DFT results

crystal  space group  system  method  remark  result  experiment
Hf2ZrO6  No. 164  at a pressure of 15 GPa  r²SCAN  -  hole conductivity effective mass (directional harmonic mean) 0.702 m0  -
LaSi2NbO8  I-4m2  +2.4% biaxial strain in the (100) plane  LDA  doubtful  hole conductivity effective mass (directional harmonic mean) 1.112 m0  -
sulvanite Cu3NbS4  No. 215  under uniaxial strain of +2% in the [001] direction  LDA (VWN)  -  hole conductivity effective mass (directional harmonic mean) 0.762 m0  -
hexagonal BN  -  under uniaxial strain of -1% in the [11-20] direction  GFN1-xTB (tight binding)  doubtful  hole conductivity effective mass (directional harmonic mean) 1.242 m0  -
CaC2-type BaO2  -  under uniaxial strain of +1% in the [100] direction  GLLB-SC  doubtful  hole conductivity effective mass (directional harmonic mean) 4.317 m0  -
lonsdaleite (C)  No. 194  +2% (0001) biaxial strain, out-of-plane dimension fixed  PBE  -  hole conductivity effective mass (directional harmonic mean) 0.459 m0; total energy per atom referenced to zero strain 16.68 meV atom⁻¹; mean biaxial stress (tension positive) 23.39 GPa  C (diamond, Fd-3m): hole mass = 1.1 m_e (single crystal, 1e+16 carriers per cm³, 300 K, type IIb, p-type, optical)
MgZnO2  No. 166  under biaxial strain of -2% in the (0001) plane  mBJ  -  hole conductivity effective mass (directional harmonic mean) 1.465 m0  -
Hf2TiSiO8  No. 119  -  revPBE  -  hole conductivity effective mass (directional harmonic mean) 3.830 m0  -
TiSi4C5  No. 160  under biaxial strain of +2% in the (0001) plane  PBEsol  -  hole conductivity effective mass (directional harmonic mean) 0.804 m0; total energy per atom referenced to zero strain 13.28 meV atom⁻¹; mean biaxial stress (tension positive) 9.495 GPa  -
Cs3BrI2  C2/m  at 1.5 GPa  PBE+D3(BJ)  -  hole conductivity effective mass (directional harmonic mean) 1.025 m0  -
KInP2S7  No. 5  -  PBEsol  doubtful  hole conductivity effective mass (directional harmonic mean) 1.088 m0  -
α-AgSbS2  No. 15  under uniaxial strain of +1.5% in the [001] direction  r²SCAN  -  hole conductivity effective mass (directional harmonic mean) 0.945 m0; total energy per atom referenced to zero strain 0.540 meV atom⁻¹; uniaxial stress σ (positive in tension) 0.497 GPa  -
BaSrTi2O6  No. 160  under biaxial strain of -1% in the (0001) plane  PBE+U  doubtful  hole conductivity effective mass (directional harmonic mean) 1.114 m0  -
In3BP4  No. 215  -  r²SCAN  -  hole conductivity effective mass (directional harmonic mean) 0.456 m0  -
PbHf2SiO8  No. 3  lattice fixed to that of SnHf2SiO8  PBE  doubtful  hole conductivity effective mass (directional harmonic mean) 1.771 m0  -
Pb5Zr3Ti2O15  R3m  +1.2% biaxial strain in the (0001) plane  PBE  -  hole conductivity effective mass (directional harmonic mean) 0.837 m0; total energy per atom referenced to zero strain 3.018 meV atom⁻¹; mean biaxial stress (tension positive) 3.012 GPa  -
SnGeSi4O12  No. 5  under biaxial strain of -1% in the (001) plane  PBE  doubtful  hole conductivity effective mass (directional harmonic mean) 3.123 m0  -
SnBi4Te7  No. 164  under biaxial strain of +1.2% in the (0001) plane  rev-vdW-DF2  doubtful: the gap is so narrow that the bands may be inverted  hole conductivity effective mass (directional harmonic mean) 0.078 m0  -
Li2TaNbO6  No. 5  under uniaxial strain of +3% in the [001] direction  PBEsol  doubtful  hole conductivity effective mass (directional harmonic mean) 1.599 m0  -
NaLi2F3  P2/m  -0.5% biaxial strain in the (010) plane  PBE  doubtful  hole conductivity effective mass (directional harmonic mean) 2.563 m0  -
InGa3Al2N6  No. 8  under uniaxial strain of +2% in the [010] direction  rSCAN  -  hole conductivity effective mass (directional harmonic mean) 0.534 m0  -
GeHf2O6  No. 21  -  r²SCAN  doubtful  hole conductivity effective mass (directional harmonic mean) 2.804 m0  -
Ba2LaNbO6  No. 12  -  PBEsol  doubtful  hole conductivity effective mass (directional harmonic mean) 3.247 m0  -
Cd3BeS3Se  No. 156  -  PBEsol  -  hole conductivity effective mass (directional harmonic mean) 0.398 m0  -
In2Ga5AlN8  P3m1  -  PBE  -  hole conductivity effective mass (directional harmonic mean) 0.562 m0  -
TiSiC2  P3m1  -  AM05  -  hole conductivity effective mass (directional harmonic mean) 1.223 m0  -
β-quartz SiO2  -  +2% (11-20) biaxial strain, out-of-plane dimension fixed  PBE  doubtful  hole conductivity effective mass (directional harmonic mean) 2.855 m0  -
ScNbO4  No. 115  lattice fixed to that of AlNbO4  WC  -  hole conductivity effective mass (directional harmonic mean) 1.160 m0  -
MgSnO2  Pm  at 2.5 GPa  PBE+D3(BJ)  doubtful  hole conductivity effective mass (directional harmonic mean) 2.513 m0  -
Sn2ZrS6  No. 164  -  GLLB-SC  doubtful  hole conductivity effective mass (directional harmonic mean) 0.890 m0  -
AlGa2BN4  No. 6  -  PBE  -  hole conductivity effective mass (directional harmonic mean) 0.582 m0  -
ScPb2BiO6  No. 225  -  PBEsol  doubtful  hole conductivity effective mass (directional harmonic mean) 1.555 m0  -